Calculated properties

DFT (PBE) predicts that Sr2MnReO6 [I4/mmm, No. 139] has a volume of 12.5 Å³ per atom.